{"formula": "aqueous [ReO2F2(OH)(H2O)] complex", "case": "distorted octahedral singlet complex", "xc": "ωB97M-V/SMD//B3LYP-D4 with no outer waters", "WBI_min(Re–F)": 0.47, "maximum Re–F bond order (Wiberg)": 0.57, "Re–oxo Wiberg bond index": 1.72, "Wiberg index for the rhenium–hydroxide bond": 0.84, "Wiberg bond order between Re and coordinated water": 0.20}